DFT results

cubic Ba2PtNiO6 (Fm-3m, no. 225) | DFT (PBEsol) (remark: doubtful) | D(E) averaged from about 0.2 eV below to about 0.2 eV above EF: 0.773 states/eV per atom | largest single-site spin moment (m_max): 1.657 Bohr magnetons
Mo3Ru4Ti (I4/mmm) | DFT (r2SCAN) | D(E) averaged from about 0.2 eV below to about 0.2 eV above EF: 0.746 states/eV per atom | G_VRH: 83.94 GPa | Hill Young's modulus EH: 227.9 GPa | elastic stiffness c11: 341.3 GPa | elastic stiffness c12: 204.6 GPa | elastic stiffness c13: 238.7 GPa
cubic Ba2RuCoO6 (Fm-3m, no. 225) | BLYP | net magnetization: 0.57 μB per atom
Ta3Ge (I-4), on the lattice of Ta3Si | DFT (r2SCAN) | average nearest-neighbour interatomic distance: 2.600 Å | average nearest-neighbor distance at the 9-coordinate Ge site: 2.669 Å